Calculated properties

diamond (C), (Sn_C + V_C) complex, at the global minimum of its migration energy profile; r²SCAN (remark: depends on the cell's size; this method missed its lab check); minimum eigenvalue of the elastic dipole tensor P(q = -2), electron chemical potential at the VBM (positive for a defect that expands the host) 1.5 eV; intermediate principal value of the force dipole tensor (elastic dipole, positive for dilation of the crystal) in the -2 charge state, EF at the valence band top 48.0 eV; largest principal value of the elastic dipole tensor in charge state -2 with the Fermi level at the VBM (positive for lattice expansion) 48.0 eV
clean W(110) surface, reaction AlMe2(OiPr) → AlMe(OiPr)* + Me* (AlMe2(OiPr) = isopropoxodimethylaluminium), 1.13 nm² supercell; r2SCAN+rVV10 (remark: an unconfirmed saddle); Al–C separation at the saddle point for the bond that breaks 2.18 Å; lower bound on the imaginary frequency along the reaction coordinate at the transition state 48 1/cm
MoCl₄ on Si-terminated Mo₅Si₃(110); rev-vdW-DF2 (remark: this method missed its lab check; a bond is so stretched that an adsorbate may be little more than its pieces; some starts fell apart, so it may be short-lived); adsorption energy E_ads (negative = bound) -3.63 eV; ΔEf (vs. Mo(s), HCl(g), H₂(g)) -4.10 eV
non-crystalline HfOF₂, reaction Hf* + F* + SiBr4(g) → HfBr* + SiFBr3(g) at a top Hf atom (originally bonded to 6 F), 1.39 nm² surface cell; ωB97M-V//r2SCAN+rVV10 (remark: not checked against measurements; one site of one small amorphous model); ligand uptake energy (negative = exothermic) -0.27 eV
2H-WSe2 (P63/mmc) with As on 1.56% of the Se sites (5.0×10²⁰ cm⁻³), bulk layered crystal, periodic array of neutral dopants, at the undoped r2SCAN+rVV10 lattice, no spin-orbit coupling; TASK on r2SCAN+rVV10 geometries (remark: the same calculation in HSE06 missed its lab check; the sampled k-points may miss some valleys); m*h,opt 0.875 mₑ; bare free-carrier plasmon energy 0.891 eV
orthorhombic Ru₅Si₃ (#55), geometry optimized at the r²SCAN level, axis convention c < a < b; PBEsol; ρ₀λ product along a (constant mean free path approximation) 19.0 ×10⁻¹⁶ Ω m²; ρλ along the b axis at constant λ 22.2 ×10⁻¹⁶ Ω m²; ρ₀λ product along c (constant mean free path approximation) 9.81 ×10⁻¹⁶ Ω m²; product of bulk resistivity and electron mean free path ρ0λ (constant λ, conductivity averaged over directions) 15.0 ×10⁻¹⁶ Ω m²
a-SiO₂ with an OH site density of 4.1 sites/nm², reaction O-H* + HfCl4 → O-HfCl3* + HCl at a full inhibitor layer of butylphosphonic acid (bound by BuPO3H2 + OH* → PC4H10O3* + H2O; 3.4 per nm²), 1.45 nm² surface unit cell, gas-phase pressure of 10 Pa; transition-state theory on rev-vdW-DF2//r2SCAN+rVV10 (remark: not checked against measurements; an unconfirmed saddle; one patch of a glass that a learned potential made; the separated products may be too high; the slab has a lower form; with estimated vibrations); base-10 logarithm of the per-site net rate in s⁻¹ at 150 °C, assuming no competing reactions -15.5; base-10 logarithm of the per-site net rate in s⁻¹ at 250 °C, assuming no competing reactions -10.2; base-10 logarithm of the per-site net rate in s⁻¹ at 350 °C, assuming no competing reactions -7.2
Ru(0001) fully covered with fcc-site H, C atom (bonded to 3 H and C) of intact adsorbed BuNH2, areal coverage of 0.99 per square nanometer; r2SCAN on r2SCAN+rVV10 geometries (remark: the hole is probably overscreened in this small cell); q_Bader(C) with the core hole (hole charge included) -1.11 e; extra electrons in the adsorbate's Bader volumes with the core hole relative to the ground state (overestimate of charge transfer) 0.24
γ-MoC (P-6m2); r2SCAN+rVV10//rev-vdW-DF2 (remark: not checked against measurements); E_f -0.19 eV/atom; vs measured: formation enthalpy = -8.4 kJ/mol (simple hexagonal, 298 K)
wurtzite AlN with Sc on 16.7% of the cation sites, (0001) film at -1% biaxial strain, one quasi-random Al40Sc8N48 cell, lowest unconstrained path found for polarization reversal in 48 formula units; LDA (remark: not checked against measurements); switching barrier Eb 85.4 meV per formula unit
orthorhombic CaAg (#63), r²SCAN geometry, a < c < b setting; HSE06; Sharvin conductance per unit area through the (001) plane 0.630 ×10¹⁵ S/m²; Sharvin conductance per unit area through the (100) plane 0.425 ×10¹⁵ S/m²; Sharvin conductance per unit area through the (010) plane 0.499 ×10¹⁵ S/m²; Sharvin conductance per unit area through the (110) plane 0.450 ×10¹⁵ S/m²; Sharvin conductance per unit area through the (101) plane 0.576 ×10¹⁵ S/m²; Sharvin conductance per unit area through the (011) plane 0.627 ×10¹⁵ S/m²
a shorted capacitor of polar (Pca21) ZrO2 (001) between Pt(111) electrodes, 8 cation planes thick, fcc Pt strained to fit the film, abrupt single-domain model, polarization counted from cubic fluorite; r2SCAN+rVV10 (remark: the same calculation in HSE06 missed its lab check; the electrode is strained by up to 5.3%; an electrode reconstructed); electron Schottky barrier height with polarization pointing away from the interface 2.62 eV; n-type Schottky barrier with polarisation pointing towards the interface 2.72 eV; p-type Schottky barrier with polarisation pointing away from the interface 1.76 eV; hole barrier height for polarization directed toward the interface 1.67 eV
the gas-phase reaction SeMe(iBu) → SeMe + iBu; CCSD(T)//PBE0-D3(BJ); bond dissociation enthalpy at 298 K 262.4 kJ/mol
CO₂ precursor or reactant on a fluorinated monoclinic ZrO₂(1̄11) surface with 18.0 fluorine atoms per nm², 0.75 intact molecules per nm²; ωB97M-V//r2SCAN+rVV10 (remark: not checked against measurements; the surface is metastable, as it has a lower form); adsorption energy (negative if bound) -0.40 eV
amorphous InGaZnO₄ (a-InGaZnO₄), In atom (neighbours O at 2.12, 2.13, 2.15, 2.19, 2.29 and 2.37 Å; nearest metal Ga at 3.08 Å; 3.29 Å from the defect) at interstitial H (charge 0; as H on metal; nearest metals Zn at 1.7 Å, Zn at 2.0 Å, Ga at 2.7 Å, Zn at 2.9 Å and In at 3.2 Å); HSE06 on r2SCAN geometries (remark: a learned potential made the glass; this form is never the stable one in HSE06); s-orbital spin population in the atom's PAW sphere -0.001 electrons; α minus β p-electron population in the atom's PAW sphere -0.001 electrons; d spin density integrated over the atom's PAW sphere 0.000 electrons
zinc-blende SiGe (F-43m), vacancy of Si, an ordered alloy, charge -3, spin 1/2, about C2v symmetry; r2SCAN on HSE06 geometries; sum of Ge atomic spin populations 0.59 electrons; sum of Si atomic spin populations 0.41 electrons
one additional Mo atom in an amorphous borosilicate network with four B atoms per 15 Si atoms, q = +3, midgap Fermi level, mean over the most stable site in each supercell; r²SCAN (remark: not checked against measurements; the glass is a bond-switching model); E_sol vs. bulk Mo 8.96 eV; solution energy (atomic Mo reference) 3.34 eV
Si(100) (2×1) reconstructed surface with every dimer atom capped by one H, reaction Si-H* + Hf(MeCp)2Me(OMe) → Si-Me* + HfH(MeCp)2(OMe) (Hf(MeCp)2Me(OMe) = methoxo(methyl)bis(methylcyclopentadienyl)hafnium), 1.18 nm² surface unit cell, gas-phase pressure of 10 Pa; transition-state theory on HSE06-D3(BJ)//r2SCAN+rVV10 (remark: r2SCAN+rVV10 missed its lab check on sticking probabilities; with estimated vibrations); log10(k/s⁻¹) from the adsorbed state at 250 °C -1.1
amorphous mixed oxide of indium, gallium and zinc in the atomic proportions 3:2:1, O atom (bonded to 3 In and 1 Zn; 3.38 Å from the defect) at an O vacancy holding one H (charge -1; as H on metal; the missing O was bonded to 3 In and 1 Ga; nearest metals Ga at 1.6 Å, In at 1.7 Å, In at 2.3 Å, In at 2.5 Å and Ga at 3.7 Å); HSE06 on r2SCAN geometries (remark: such values missed their lab check; a learned potential made the glass; it may ionize in a larger cell; metals trap two of the electrons, and in HSE06 such forms are almost never as stable as charge +1); C_Q (e²qQ/h) of ¹⁷O -2.34 MHz
regular Si-N bond near the interface of Si2N2O on Si(001), 2.2 Å into the amorphous Si2N2O from interface 1, total charge 0, reaction: Si-N + HF → Si-F + H-N; r²SCAN (remark: one path at one site in one model; the bonds that change differ from those named; may include a change elsewhere in the stack; more than one step, with one saddle converged; not checked against measurements); apparent reaction barrier measured from the isolated neutral site and gaseous HF 1.31 eV
Ni2Ga3 (P-3m1), r2SCAN structure; r2SCAN + Boltzmann transport with a constant mean free path (remark: this method missed its lab check); effective carrier density derived from the magnitude of the averaged Hall coefficient at 295 K 2.87 ×10²² cm⁻³; Hall mobility per nm of mean free path at 295 K 1.64 cm²/Vs
gaseous Ge(OAc)2⁻, doublet, rearranged, anion of: bis(acetato)germanium; ωB97X-D3(BJ); zero point energy (ZPE) 2.774 eV
monoclinic HfO2(010) between W(110) electrodes, O atom (bonded to 2 Hf at 2.08 to 2.18 Å and 2 W at 2.18 to 2.22 Å; 1.7 Å into the monoclinic HfO2(010) from the electrode's outer plane) in a stack; PBEsol ΔSCF on r2SCAN geometries (remark: atoms' shifts narrowly missed their lab check; one small model of the interface; the oxide's binding energies are probably too high); BE(O 1s) from the Fermi level after calibration against a single measured line 531.47 eV
clean Cu(111) surface, (diisopropylamino)silane adsorbed on a full inhibitor layer of butanethiol (bound by BuSH → C4H9S* + ½ H2; 6.1 per nm²), less one molecule per cell,, 1.48 nm² supercell; optB88-vdW//r2SCAN+rVV10 (remark: not checked against measurements); adsorption energy for molecular (undissociated) adsorption, negative if favourable -0.75 eV
CH₃CCH_ad → CH₂CCH_ad + H_ad on PtSi (011) (Si-terminated, axes b < a < c); harmonic transition-state theory on RPBE//rev-vdW-DF2 (remark: no saddle, as the path falls straight to the products); log10 of the forward rate coefficient in s⁻¹ at 200 °C -0.7; log10 of the forward rate coefficient in s⁻¹ at 300 °C 1.8; log10 of the forward rate coefficient in s⁻¹ at 400 °C 3.5; 300 °C reverse rate constant per site at unit coverages, log10(k/s⁻¹) 5.2; log₁₀ of the surface reaction probability per collision from the gas phase at 300 °C -1.3
gas-phase ion-pair formation e⁻ + GeCl2(PMe3) → GeCl2⁻ + PMe3⁺ + e⁻; ωB97M-V//ωB97X-D3(BJ) (remark: not checked against measurements); thermodynamic threshold (T = 0 K) 7.44 eV
the gas-phase reaction Al(acac)(CH3)2 → Al(CH3C(O)CHC(CH2)O)(CH3) + CH4, acac: acetylacetonate; r2SCAN-D4//PBE0-D3(BJ) (remark: the same calculation in ωB97M-V missed its lab check on main-group barriers); enthalpy barrier at 298 K for one step 206.2 kJ/mol
free pair of neutral sodium and indium atoms, unrestricted formalism, lowest electronic state obtained; scalar-relativistic r2SCAN; S² expectation value at an internuclear distance of 0.2 Å 0.00; S² expectation value at an internuclear distance of 0.25 Å 0.00; S² expectation value at an internuclear distance of 0.3 Å 0.00; S² expectation value at an internuclear distance of 0.35 Å 0.00; S² expectation value at an internuclear distance of 0.4 Å 2.01; S² expectation value at an internuclear distance of 0.45 Å 0.00
amorphous mixed oxide of indium, gallium and zinc in the atomic proportions 4:2:3, O atom (bonded to 3 Ga at 1.88 to 1.92 Å), quenched, defect-free, sample ID 4; r²SCAN (remark: such values missed their lab check; a learned potential made the glass); C_Q (e²qQ/h) of ¹⁷O 5.49 MHz; η (EFG) 0.34
CoI* on Co(0001); RPBE//rev-vdW-DF2 (remark: the same calculation in rev-vdW-DF2 missed its lab check); ΔEf (vs. Co(s), HI(g), H₂(g)) -0.47 eV
amorphous mixed oxide of indium, gallium and zinc in the atomic proportions 1:3:2, O atom (bonded to 2 Ga; 2.73 Å from the defect) at an O vacancy (charge 0; the missing O was bonded to 2 Ga and 1 Zn; nearest metals Ga at 1.6 Å, Ga at 1.7 Å, Zn at 1.8 Å, Ga at 3.7 Å and Zn at 3.9 Å); LAK on r2SCAN geometries (remark: such values missed their lab check; a learned potential made the glass); C_Q (e²qQ/h) of ¹⁷O -4.99 MHz
pseudomorphic Os overlayer on Ag(110); r2SCAN+rVV10 (remark: this method missed its lab check on wetting; two layers have merged into one denser, buckled layer); film growth energy per atom for monolayer 3, referenced to the relaxed bulk metal 0.84 eV